When GeIrTe (space group P2_1/c) is calculated with HSE06+SOC, the undoped Seebeck coefficient with scattering by density of states (600 K) is 163 μV/K and the undoped Seebeck coefficient with scattering by density of states (900 K) is 282 μV/K.

When AuAlTe2 (space group Pccm) is calculated with HSE06+SOC, the undoped Seebeck coefficient with scattering by density of states (900 K) is -431 μV/K.

When half-Heusler NbRuSb (space group F-43m) is calculated with r²SCAN+SOC (remark: The undoped crystal's own electrons and holes change the coefficient by 10 μV/K or more up to 10¹⁸ per cm³ at 600 K and up to 10¹⁹ at 900 K, and the second set's often at heavier doping and lower temperature too. Those values, of which some even have their sign reversed, hang on the gap, and on giving electrons and holes the same relaxation time. HSE06 gives these bands a gap of 1.00 eV), the undoped Seebeck coefficient with scattering by density of states (300 K) is -856 μV/K, the undoped Seebeck coefficient with scattering by density of states (600 K) is -460 μV/K and the undoped Seebeck coefficient with scattering by density of states (900 K) is -318 μV/K.

When LiCa2C3H (space group P4/mbm) is calculated with r²SCAN+SOC, the undoped Seebeck coefficient with scattering by density of states (900 K) is 785 μV/K.